We ran rev-vdW-DF2 on the band of the antisymmetric Hf-N stretch of N bonded to two C and Hf (mixed with the rock of CH3 bonded to C; skeletal bend at N bonded to two C and Hf; one mode per cell) at the reacting site after the step Si-H* + Hf(NEtMe)4 → Si-Hf(NEtMe)3* + HNEtMe on H-passivated Si(111) surface with one H bonded to each top-layer Si (1.2 nm² cell) (remark: the product may have lower forms) and found that its ⟨d⟩ of the stretching bonds is 2.021 Å.
We ran rev-vdW-DF2 on the band of the antisymmetric C-H stretch of CH3 bonded to N (the higher in wavenumber of 2 such; 4 modes per cell) at the reacting site before the step O-H* + O-Hf(C5H5)(NMe2)2* → (O)2Hf(C5H5)(NMe2)* + HNMe2 (earlier: HfCp(NMe2)3 binds at O-H and loses NMe2 as HNMe2) on amorphous SiO2 with 4.1 OH per nm² (1.5 nm² cell) (remark: one small patch, and a learned potential made the glass) and found that its ⟨d⟩ of the stretching bonds is 1.103 Å.